Computed values

compound  case  theory  remark  core-level F 1s binding energy (from the vacuum level of the adsorbate-free surface, calibrated to one measured line) [eV]
fluorine-terminated m-HfO<sub>2</sub>(001) with a bridging F density of 7.6 nm⁻²  F atom (bonded to B, and to Hf of the surface; one of 2 alike) of intact adsorbed BF3, surface coverage 0.95 nm⁻²  HSE06 ΔSCF on r²SCAN+rVV10 geometries  its lab check passed, but had no case like this; one of several forms of this termination; the surface is metastable, as it has a lower form  692.06
clean β-Si<sub>3</sub>N<sub>4</sub>(10-10) slab  F atom (bonded to Si of the surface; one of 2 alike) of reacted WF6 (split into F4W (on N) and 2 × F (on Si)), surface coverage 0.76 nm⁻²  r²SCAN ΔSCF on r²SCAN+rVV10 geometries  its lab check passed, but had no case like this; other products may be lower  692.08
clean h-La<sub>2</sub>O<sub>3</sub>(0001) surface  F atom (bonded to 3 La of the surface; F-surface La 2.38 to 2.55 Å) of reacted NF3 (split into NO (with O from the slab, on La and O) and 3 × F (on La)), surface coverage 0.83 nm⁻²  r²SCAN ΔSCF on r²SCAN+rVV10 geometries  its lab check passed, but had no case like this; other products may be lower; a little less sure, as it converged slowly  689.14